| Formula | System | Theory | Remark | Result |
|---|---|---|---|---|
| EtSH adsorbed on bare amorphous HfO2 | molecularly adsorbed at 0.84 per nm² | HSE06-D3//r2SCAN+rVV10 | not checked against measurements; one small patch, and a learned potential made the glass; at best metastable, as a reacted form is lower in r2SCAN+rVV10 | adsorption energy (negative if bound) -1.62 eV |
| AlI3 adsorbed on the mixed aluminum/cobalt-terminated (110) face of CoAl already covered with 3.3 PF3 species per square nanometer | cell cross-section 0.91 nm^2 | RPBE//rev-vdW-DF2 | the same calculation in rev-vdW-DF2 missed its lab check on clean surfaces; an adsorbed state may be short-lived | adsorption energy E_ads (negative = bound) 0.02 eV |
| CO-precovered Mo(321) (7.2 CO per nm²) with adsorbed MoCl4 | cell cross-section 1.11 nm^2 | rev-vdW-DF2 | this method missed its lab check on clean surfaces; the layer rearranges into a higher form than its reference, and a lower one may exist | adsorption energy E_ads (negative = bound) -3.91 eV |
| BCl3 on GaN(0001) with 75% of the top-layer Ga atoms bonded to H | molecularly adsorbed at 0.95 per nm² | ωB97M-V//r2SCAN+rVV10 | not checked against measurements; the slab has an unscreened polarization field; a bond of the surface opens | adsorption energy (negative if bound) -1.80 eV |
| Ni(PF3)4 adsorbed on the mixed aluminum/nickel-terminated (110) face of NiAl already covered with 4.9 C2H5 species per square nanometer | cell cross-section 1.64 nm^2 | r2SCAN+rVV10//rev-vdW-DF2 | the same calculation in rev-vdW-DF2 missed its lab check on clean surfaces | adsorption energy E_ads (negative = bound) -0.56 eV; ΔE_ads relative to the clean surface (positive = weaker adsorption) -0.04 eV |
| SiHCl3 on the fully Si–H terminated Si(110) surface | molecularly adsorbed at 0.80 per nm² | HSE06-D3//r2SCAN+rVV10 | not checked against measurements | adsorption energy (negative if bound) -0.40 eV |
| Ru(C2H5)Cp(CO)2 adsorbed on Ru(10-15) precovered with 8.9 O per nm² | cell cross-section 1.69 nm^2 | optB88-vdW//rev-vdW-DF2 | the same calculation in rev-vdW-DF2 missed its lab check on clean surfaces; the layer rearranges into a higher form than its reference, and a lower one may exist; the layer has a lower arrangement that the search missed; the search may have missed a lower arrangement of the layer | adsorption energy E_ads (negative = bound) -2.06 eV |
| TaCl5 adsorbed on fluorinated β-Ga2O3(010) with 2.9 terminal and 8.7 bridging F per nm² | molecularly adsorbed at 0.73 per nm² | RPBE-D3//r2SCAN+rVV10 | not checked against measurements; the surface is metastable, as it has a lower form | adsorption energy (negative if bound) -1.38 eV |
| Al(C2H5)3 on Al-terminated RuAl(100) with a preadsorbed CO density of 7.4 × 10¹⁴ cm⁻² | cell cross-section 1.07 nm^2 | r2SCAN+rVV10//rev-vdW-DF2 | the same calculation in rev-vdW-DF2 missed its lab check on clean surfaces; the layer rearranges into a lower form than its reference | adsorption energy E_ads (negative = bound) -1.43 eV |
| Hhfac adsorbed on Rh(100) | Hhfac: hexafluoroacetylacetone (enol) | rev-vdW-DF2 | this method missed its lab check | adsorption energy E_ads (negative = bound) -2.41 eV; formation energy with H2O(g), CH4(g), HF(g) and H2(g) as reference species 7.34 eV |
| adsorbed NbCl5 on Si-terminated NbSi2(10-12) carrying 9.8 pre-adsorbed H per nm² | cell cross-section 1.53 nm^2 | r2SCAN+rVV10//rev-vdW-DF2 | the same calculation in rev-vdW-DF2 missed its lab check on clean surfaces; the surface itself rearranges; the layer rearranges into a higher form than its reference, and a lower one may exist | adsorption energy E_ads (negative = bound) -1.37 eV |
| SiH3CH3 on acac-precovered (3.4 nm⁻²) Si-terminated CoSi2(111) | 1.49 nm² cell, acac: acetylacetonate | RPBE//rev-vdW-DF2 | the same calculation in rev-vdW-DF2 missed its lab check on clean surfaces; the surface itself rearranges; the layer has a lower arrangement that the search missed | adsorption energy E_ads (negative = bound) 0.23 eV |